{"compound": "KLiC12", "space_group": "P6/mmm", "method": "DFT-r2SCAN", "mean atomic volume [Å3/atom]": 10}
{"compound": "Os2O2Br5", "space_group": "No. 65", "method": "r²SCAN+rVV10", "mean atomic volume [Å3/atom]": 24}
{"compound": "Ta2V3Si (tantalum vanadium silicide)", "space_group": "No. 194", "method": "DFT-r2SCAN", "mean atomic volume [Å3/atom]": 15}
{"compound": "YTa2N4 (yttrium tantalum nitride)", "space_group": "No. 63", "method": "DFT-r2SCAN", "mean atomic volume [Å3/atom]": 12}
{"compound": "Zn-Al compound ZnAl4", "space_group": "No. 87", "method": "DFT-r2SCAN", "mean atomic volume [Å3/atom]": 16}
{"compound": "ordered FeSe1.5S0.5", "space_group": "No. 4", "method": "r²SCAN+rVV10", "mean atomic volume [Å3/atom]": 16}
{"compound": "W-Ru-Ir compound WRu6Ir", "space_group": "No. 187", "method": "DFT-r2SCAN", "mean atomic volume [Å3/atom]": 14}
{"compound": "Zr2Ru3Sb2 (zirconium ruthenium antimonide)", "space_group": "No. 160", "method": "DFT-r2SCAN", "mean atomic volume [Å3/atom]": 18}